DFT results

Compound & Space group & Case & Functional & Workfunction [eV] \\
\hline
InMoHf2 & #225 & (1 1 0) face & r²SCAN & 4.46 \\
In5AuSr2 & #63 & (0 0 1) face & r²SCAN & 3.31 \\